Computed values

When cubic ordered Hf0.5Zr0.5Nb2 (F-43m, no. 216) is calculated with r2SCAN, the 400–700 nm absorption cross section per volume of a sphere in water in the small-particle limit is 9.0 μm²/μm³ and the 700–1350 nm absorption cross section per volume of a sphere in water in the small-particle limit is 4.5 μm²/μm³.
When monoclinic TaNb3N (P2/m, no. 10) is calculated with r2SCAN, the R(450 nm) is 53 %, the R(550 nm) is 55 %, the R(633 nm) is 58 % and the R(650 nm) is 59 %.
When trigonal CaAgAu2Ga2 (P-3m1, no. 164) is calculated with r2SCAN, the plasma frequency is 6.30 eV, the rms electron group velocity at E_F is 9.98 ×10⁵ m/s, the product of electrical resistivity ρ and carrier mean free path λ is 12.8 ×10⁻¹⁶ Ω m², the ħω_p,min is 4.99 eV, the largest principal plasma frequency is 6.85 eV and the ρ_0λ along the best axis is 11.4 ×10⁻¹⁶ Ω m².
We ran r2SCAN on monoclinic CuIrS2 (P2_1/m, no. 11) and found that its second-order elastic constant C11 is 166 GPa, its second-order elastic constant C12 is 56.9 GPa, its second-order elastic constant C13 is 69.2 GPa, its second-order elastic constant C22 is 166 GPa, its second-order elastic constant C23 is 70.5 GPa and its second-order elastic constant C33 is 263 GPa.